* Ti5TaAl2C4 (P-3m1), neutral Ti monovacancy (VTi) (site 1 of 3), 48-atom host supercell: HSE03 density of electronic states g(E) within roughly 0.4 eV on either side of the Fermi level 0.304 states/eV per atom